When hcp Sr(10-10) surface (slab thickness = 3.6 Å) is calculated with SevenNet-l3i5 (machine-learned potential), the surface formation energy is 0.2 J/m^2. When Co3Pd (Pm-3m) is calculated with GGA-PBEsol, the electronic DOS in a window of about ±0.4 eV centered on the Fermi energy is 1.082 states/eV per atom, the spin polarization near EF is -69.37 %, the G_VRH is 107.8 GPa, the aggregate Young's modulus Y (VRH) is 278.4 GPa, the highest zone-center phonon frequency of the computed cell is 243.1 1/cm and the largest on-site spin moment is 1.723 Bohr magnetons.